Calculated properties

| formula | symmetry | theory | remark | result |
|---|---|---|---|---|
| orthorhombic Mg2PtPd3 | Cmmm | PET-OMAD-S (machine-learned potential) | - | formation energy -0.6 eV per atom |
| trigonal Cu6Hf2ZrAs6 | P-31m | HSE06 | doubtful: it includes the strain energy of another functional's geometry | energy of mixing from Cu2HfAs2 and Cu2ZrAs2 in the P-3m1 structure 0.515 meV/atom |